Computed values

- the reaction Ir(acac)3(g) + 3/4 B2H6(g) → Ir(s) + 3/2 BH2OC(CH3)(CHC(CH3)(O))(g) + 3 C2H4(g) + 3/2 CO2(g), acac: acetylacetonate: optB88-vdW//rev-vdW-DF2 (remark: this method missed its lab check, putting depositions too far uphill) electronic reaction energy -0.27 eV, reaction free energy with each gas at 1 bar (200 °C) -3.77 eV, reaction free energy with each gas at 1 bar (300 °C) -4.45 eV, reaction free energy with each gas at 1 bar (400 °C) -5.12 eV